Calculated properties

## ZnLuAlSeTe₃ (No. 1)
HSE06 results
computed lowest direct bandgap: 2.147 eV

## Cs₆TaNbTe₈ (No. 215)
PBEsol results
computed lowest direct bandgap: 1.371 eV